Calculated properties

When AgSbHF5 (I4mm) is calculated with r2SCAN meta-GGA (remark: doubtful), the electron effective mass is 0.47 m_e.

When Al2Te2BrI (P1) is calculated with rev-vdW-DF2, the electron effective mass is 0.38 m_e.

When SrCl4 (P-1) is calculated with PBEsol+D3(BJ) (remark: doubtful), the electron effective mass is 1.80 m_e.

When LaYbSeS2 (Cmc21) is calculated with DFT (PBEsol), the electron effective mass is 0.53 m_e.